Computed values

We ran PBE force theorem, mean field on tetragonal Cl6MnNiRb2 (space group P4/mmm) (transition: Néel) and found that its Néel temperature in the mean-field approximation (force theorem) is 674 K. When tetragonal FeGeP2 (space group I-42d) (transition: Néel) is calculated with PBE force theorem, mean field, the Néel temperature in the mean-field approximation (force theorem) is 975 K. When monoclinic Cl6K2MnPd (space group P2_1/c) (transition: Néel) is calculated with PBE force theorem, mean field, the Néel temperature in the mean-field approximation (force theorem) is 417 K. We ran PBE force theorem, mean field on KLaTc2O6 (space group Pmma) (transition: Néel) and found that its Néel temperature in the mean-field approximation (force theorem) is 1114 K.